{"compound": "rhombohedral AgNiNb₂Se₆", "space_group": "R3m", "system": "neutral Se vacancy", "method": "r²SCAN+rVV10", "vacancy-induced change in total magnetic moment [μ_B]": 0.00}
{"compound": "chalcopyrite CuGaSe₂", "system": "neutral Se vacancy", "method": "r²SCAN+rVV10", "vacancy-induced change in total magnetic moment [μ_B]": 0.00}
{"compound": "rhombohedral SnSi₄O(AsO₄)₆", "space_group": "R3̄", "system": "neutral O vacancy", "method": "r²SCAN", "vacancy-induced change in total magnetic moment [μ_B]": 0.00}
{"compound": "rhombohedral double perovskite La₂NiMnO₆", "system": "neutral O vacancy", "method": "r²SCAN+U", "vacancy-induced change in total magnetic moment [μ_B]": 2}
{"compound": "orthorhombic KSrBi₂O₆", "space_group": "Pmc2₁", "system": "neutral O vacancy", "method": "GGA-PBEsol", "vacancy-induced change in total magnetic moment [μ_B]": 0.00}
{"compound": "orthorhombic Li₃SiBO₅", "space_group": "Pna2₁", "system": "neutral Si vacancy", "method": "r²SCAN", "vacancy-induced change in total magnetic moment [μ_B]": 0.00}
{"compound": "rhombohedral CuNiO₃", "space_group": "R3̄", "system": "neutral O vacancy", "method": "r²SCAN", "vacancy-induced change in total magnetic moment [μ_B]": -6}
{"compound": "BaSn(BO3)2", "space_group": "R-3", "system": "neutral O vacancy", "method": "r²SCAN", "vacancy-induced change in total magnetic moment [μ_B]": 0.00}
{"compound": "Zr2Sn2S7", "space_group": "R-3m", "system": "neutral S vacancy", "method": "r²SCAN+rVV10", "vacancy-induced change in total magnetic moment [μ_B]": 0.00}
{"compound": "rhombohedral ZnSn(BO₃)₂", "space_group": "R3̄", "system": "neutral O vacancy", "method": "r²SCAN", "vacancy-induced change in total magnetic moment [μ_B]": 0.00}
{"compound": "orthorhombic Li₂SiO₃", "space_group": "Cmc2₁", "system": "neutral Si vacancy", "method": "r²SCAN", "vacancy-induced change in total magnetic moment [μ_B]": 2}
{"compound": "KCdAs", "space_group": "P4/nmm", "system": "neutral Cd vacancy", "method": "r²SCAN", "vacancy-induced change in total magnetic moment [μ_B]": 0.00}